Simulation summary

Crystal	Space group	Theory	Result
KAsO3	P-1	r2SCAN	electron mass (at 26° from [1−10]) 0.60 m_e; electron mass (at 13° from c) 0.61 m_e; electron mass (at 18° from [110]) 0.73 m_e
In2LiKO4	Cmcm	r2SCAN	electron mass (along a) 0.24 m_e; electron mass (along c) 0.27 m_e; electron mass (along b) 0.28 m_e
Pd2CuRb3F9	C2/m	r2SCAN	electron mass (along b) 1.8 m_e; electron mass (along c) 2.6 m_e
calcium monotelluride	P6_3/mmc	r2SCAN+rVV10	electron mass (in the ab plane) 0.36 m_e; electron mass (along c) 0.76 m_e
C18H12CrF6	P-1	r2SCAN+rVV10	electron mass (at 14° from a) 1.1 m_e; electron mass (at 17° from the normal to the ac plane) 1.6 m_e; electron mass (at 2° from the normal to the ab plane) 3.8 m_e
TlK2RbI4	P2/m	r2SCAN+rVV10	electron mass (along b) 0.35 m_e; electron mass (at 6° from the normal to the ab plane) 0.61 m_e; electron mass (at 6° from a) 1.8 m_e
Ba2TeSe4	P2_1/m	r2SCAN+rVV10	electron mass (along b) 0.26 m_e; electron mass (at 2° from [101]) 0.55 m_e; electron mass (at 16° from [10−1]) 1.3 m_e
aluminium monoselenide	P-6m2	r2SCAN+rVV10	electron mass (in the ab plane) 0.49 m_e; electron mass (along c) 1.5 m_e